Simulation summary

[rVV10] C4MnNS5 (space group C2/c): shortest bond length from Mn to its first coordination sphere = 1.704 Å, d_max from Mn to its first coordination shell = 1.845 Å
[HSE06] β-Mn2V2O7 (space group C2/m): shortest bond length from Mn to its first coordination sphere = 2.120 Å, d_max from Mn to its first coordination shell = 2.323 Å
[PBEsol] monoclinic MnIr4 (space group C2/m, monoclinic): shortest bond length from Mn to its first coordination sphere = 2.574 Å, d_max from Mn to its first coordination shell = 2.691 Å